Simulation summary

HfO₂ in P4₂/nmc, (1 0 0) face, 8.9 Å film / WC (remark: doubtful: it includes the strain energy of another functional's geometry) / surface energy per unit area 1.61 J/m²
SrCa2Mg2Ga2 in R-3m, (11-20) surface, 4.8 Å film / PET-OMat-S (machine-learned potential) / surface energy per unit area 0.53 J/m²
ScAg₂Zn in P4mm, (1 1 0) face, 7.0 Å film / LDA (remark: doubtful: it includes the strain energy of another functional's geometry) / surface energy per unit area 1.44 J/m²
AgSn₄Sb₅ in I4/mmm, (1 1 0) face, 12.0 Å film / HSE12s (remark: doubtful: it includes the strain energy of another functional's geometry) / surface energy per unit area 0.24 J/m²
BiAlO₃ in Pcca, (0 0 1) face, 19.6 Å film / HSE06 / surface energy per unit area 1.64 J/m²
YZn2Sn2 in Cmcm, (001) surface, 4.3 Å film / PBEsol / surface energy per unit area 0.95 J/m²
MgIn₈ in I4/mmm, (0 0 1) face, 9.8 Å film / WC (remark: doubtful: it includes the strain energy of another functional's geometry) / surface energy per unit area 0.43 J/m²
TiPt₂Ga in P6₃/mmc, (101̄0) face, 7.3 Å film / PBEsol / surface energy per unit area 2.29 J/m²
YFeAl₄ in Pmma, (0 0 1) face, 13.3 Å film / PBEsol / surface energy per unit area 1.51 J/m²
PtNi₆ in R3̄m, (112̄0) face, 6.4 Å film / EAM (force field) / surface energy per unit area 2.16 J/m²
EuFCl in P4/nmm, (1 0 0) face, 8.0 Å film / PBEsol / surface energy per unit area 0.50 J/m²
ScCo₂ in P6₃/mmc, (101̄0) face, 12.4 Å film / r2SCAN+rVV10 (remark: doubtful: it includes the strain energy of another functional's geometry) / surface energy per unit area 2.13 J/m²